Computed values

When RbSiH2 (#5) ((100) biaxial strain, ε∥ = +2%, ε⊥ = 0) is calculated with HSE03, the theoretical band gap is 2.6 eV.
When GaPSSe3 (#1) is calculated with r²SCANh, the theoretical band gap is 2.6 eV.
We ran PBE0 on wurtzite GaN (P63mc) (+3% biaxial strain in the (10-10) plane) and found that its theoretical Eg^dir is 3.374 eV, its ΔE vs. the undeformed cell is 25.09 meV/atom and its mean in-plane stress σ∥ (positive = tensile) is 11.41 GPa. In the lab, unstrained GaN (2H, P63mc) shows a band gap of 3.4 eV.
We ran PBEsol on Sc2AsSe (#194) and found that its single-crystal elastic constant C33 is 165.9 GPa, its single-crystal elastic constant C44 is 77.66 GPa, its Hill-averaged Poisson ratio is 0.232, its vL (polycrystal) is 5.783 km/s, its polycrystalline shear wave velocity is 3.416 km/s and its Debye temperature ΘD from the average sound velocity is 415.7 K.